When the etch step (*Ge)(*Si)(*SiH)SiF + HF(g) → (*Si)(*SiH)SiF2 + *GeH (HF breaking the Si-Ge back bond; Ge in place of one of the site's Si neighbours) on Si(100)(2×1)-H, one H atop each dimer atom (1.18 nm² surface cell) is calculated with ωB97M-V//r2SCAN+rVV10 (remark: not checked against measurements), the adsorption energy of the reactant in the initial state, negative when bound is -0.37 eV and the ΔE from the separated reactants to the product is -0.70 eV.
When the reaction O-H* + Si(nPr)(OMe)3 → O-Si(OMe)3* + C3H8 (first ligand exchange) on amorphous SiO2 with 4.1 OH per nm² (1.45 nm² cell) is calculated with HSE06-D3(BJ)//r2SCAN+rVV10 (remark: not checked against measurements; one patch of a glass that a learned potential made), the ΔE_ads before reaction (negative if bound) is -1.53 eV, the energy change on going from the separated reactants to the separated products is -2.12 eV, the reaction energy ΔE, separated reactants → separated products, at the most favorable site found is -2.19 eV, the ΔE_rxn from the separated reactants to the adsorbed products, prior to desorption is -2.53 eV and the energy needed to release the adsorbed product into the gas phase is 0.41 eV.